DFT results

r2SCAN+rVV10 gives IrNi2 [I4/mmm, No. 139] a density of states within about 0.2 eV of the Fermi level of 1.601 states/eV per atom and a mean Fermi velocity of 3.164 10⁵ m/s.
DFT-PBEsol predicts that the Cr4Rh4Ni5(110) surface [I4/m, No. 87] (film thickness 13.0 Å) (remark: doubtful) has a density of states within about 0.2 eV of the Fermi level of 1.394 states/eV per atom, a spin polarisation near the Fermi level of 15.76 % and a largest spin moment on one atom of 2.566 μB.
DFT (LDA) predicts that the CoPd2Ni(11-20) surface [R3m, No. 160] (film thickness 4.0 Å) has a density of states within about 0.2 eV of the Fermi level of 1.692 states/eV per atom, a spin polarisation near the Fermi level of -77.93 % and a largest spin moment on one atom of 2.061 μB.
DFT-PBEsol predicts that a (10-11) surface slab of AlP3 (~10 Å thick, outermost Al replaced by Ga) has a density of states within about 0.2 eV of the Fermi level of 0.076 states/eV per atom.
DFT (LDA) gives L12 NbRh3 a density of states within about 0.2 eV of the Fermi level of 0.577 states/eV per atom and a mean Fermi velocity of 5.193 10⁵ m/s.
DFT (LDA) gives the (0001) surface of BiAs3 [R-3m] (7.3 Å film) (remark: doubtful) a density of states within about 0.2 eV of the Fermi level of 0.192 states/eV per atom.
DFT-PBEsol predicts that the (100) surface of AgCuZn2 [I-4m2] (5.6 Å film) has a density of states within about 0.2 eV of the Fermi level of 0.291 states/eV per atom.
DFT-PBEsol gives a (110) film of MgYAuCu (about 7 Å thick) (remark: doubtful) a density of states within about 0.2 eV of the Fermi level of 0.530 states/eV per atom.
r2SCAN+rVV10 predicts that Cr3Si4 [I4/mmm, No. 139] has a density of states within about 0.2 eV of the Fermi level of 0.361 states/eV per atom.
DFT-HSE06 gives a (111) surface slab of Y2Ni6B (~9 Å thick, indexed on the ordered crystal's axes, outermost Y replaced by La) a density of states within about 0.2 eV of the Fermi level of 0.422 states/eV per atom.
WC gives the La2NiAu2(001) surface [C2/m, No. 12] (film thickness 10.5 Å) a density of states within about 0.2 eV of the Fermi level of 0.850 states/eV per atom.
DFT-r2SCAN predicts that Sr2Ir [Fm-3m, No. 225] has a density of states within about 0.2 eV of the Fermi level of 0.886 states/eV per atom and a mean Fermi velocity of 3.569 10⁵ m/s.